Simulation summary

Compound & Case & Method & Remark & ¹⁷O quadrupolar coupling constant C_Q [MHz] \\
\hline
underdense amorphous InGaZnO4 of density 5.53 g/cm³ & O atom (bonded to 3 In; 2.90 Å from the defect) at an O vacancy (charge +2; the missing O was bonded to 3 In and 1 Ga; nearest metals Ga at 2.1 Å, In at 2.3 Å, In at 2.6 Å, In at 2.6 Å and Ga at 3.3 Å) & HSE06 on r2SCAN geometries & such values missed their lab check; a learned potential made the glass; includes a lasting rearrangement of the glass & 4.13 \\